Formula & Case & Theory & Remark & Result \\
\hline
reaction Ir(cod)(Cp)* → Ir(Cp)* + cod* on Ir(211) precovered with 7.7 CO per nm² & 1.82 nm² cell, cod: 1,5-cyclooctadiene & harmonic transition-state theory on rev-vdW-DF2 & this method missed its lab check on clean surfaces' barriers; the barrier may be too high, as the path starts above the reactants' lowest state; no saddle was found on the path; may be too fast, as any rise to the separated fragments isn't counted & log10 of the forward rate coefficient in s⁻¹ at 200 °C -49.3; log10 of the forward rate coefficient in s⁻¹ at 300 °C -38.2; log10 of the forward rate coefficient in s⁻¹ at 400 °C -30.4; decadic logarithm of the reactive sticking coefficient at 300 °C in the absence of blocking by the layer -42.4 \\
elementary step C₂H₄* + * → CH₂CH* + H* on Rh(100) & - & harmonic transition-state theory on rev-vdW-DF2 & this method missed its lab check on barriers & log10 of the forward rate coefficient in s⁻¹ at 200 °C 9.9; log10 of the forward rate coefficient in s⁻¹ at 300 °C 10.4; log10 of the forward rate coefficient in s⁻¹ at 400 °C 10.7; log10 of the reverse rate coefficient in s⁻¹ per surface site at 300 °C, for unit coverages of the reacting species 7.6; log10 of the fraction of gas-phase collisions with the surface that lead to reaction at 300 °C 0.0 \\
reaction Ru(EtCp)(dmpd)* → Ru(cyclo[C(CH2CH3)CCHCHCH])(dmpd)* + H* on Ru(10-15) precovered with 1.2 dmpd per nm² & 1.69 nm² cell, dmpd: 2,4-dimethylpentadienyl & harmonic transition-state theory on r²SCAN+rVV10//rev-vdW-DF2 & the same calculation in rev-vdW-DF2 missed its lab check on clean surfaces' barriers; may be too fast, as any rise to the separated fragments isn't counted & log10 of the forward rate coefficient in s⁻¹ at 200 °C 11.7; log10 of the forward rate coefficient in s⁻¹ at 300 °C 11.9; log10 of the forward rate coefficient in s⁻¹ at 400 °C 12.1; decadic logarithm of the reactive sticking coefficient at 300 °C in the absence of blocking by the layer 0.0 \\
*AlH₂ + *NiCl₂ → *AlH₂Cl + *NiCl on Al-terminated NiAl(100) & - & harmonic transition-state theory on optB88-vdW//rev-vdW-DF2 & the same calculation in rev-vdW-DF2 missed its lab check on barriers & log₁₀(k1/s⁻¹), forward step, per site with θ = 1 for each adsorbed reactant, T = 200 °C 7.2; log₁₀(k1/s⁻¹), forward step, per site with θ = 1 for each adsorbed reactant, T = 300 °C 8.0; log₁₀(k1/s⁻¹), forward step, per site with θ = 1 for each adsorbed reactant, T = 400 °C 8.6 \\